With DFT (PBEsol), we obtain for Sr4Au3Sb (I4/mmm) a bulk modulus K of 44 GPa.